Simulation summary

Compound	Space group	System	Theory	Remark	Compression modulus [GPa]
SrCuSF	P4/nmm	-	PBEsol	-	77
NaLi₂Rh₃Se₆	R3̄	-	MACE-MPA-0+D3(BJ) (machine-learned potential)	-	57
ordered Cd₀.₅Hg₀.₅S₀.₂₅Te₀.₇₅	P3m1	-	MACE-MPA-0+D3(BJ) (machine-learned potential)	-	41
La₄Au₃Ga	Pmm2	-	r2SCAN	-	64
LaVS₄	I4₁/a	-	r2SCAN	-	65
TiNbCo₄	F4̄3m	-	MACE-MPA-0 (machine-learned potential)	-	203
Rb₂CdPbTe₄	I4̄2m	on the lattice of Rb2CdGeTe4	r2SCAN	-	21
Co₂Ni₂AlSn	Pmc2₁	-	PET-OMat-S (machine-learned potential)	-	155
MgYNO	Pca2₁	on the lattice of MgLaNO	PBEsol	-	44
MnAl₂PbO₆	R3	-	r2SCAN	not the ground state	180
Sr₂AuO₂I	R3̄m	-	r2SCAN	-	49
MgPb₃S₄	R3̄m	-	SevenNet-l3i5 (machine-learned potential)	-	58
Y₂MoCo₂	Immm	-	PET-OMat-S (machine-learned potential)	-	103
Ta₃Pb	I4̄2m	-	r2SCAN	-	150
Y2Au4In3	P-3m1	-	PET-OMat-S (machine-learned potential)	-	74
ordered In₀.₄Ga₀.₆As	Cm	-	GFN1-xTB (tight binding)	-	60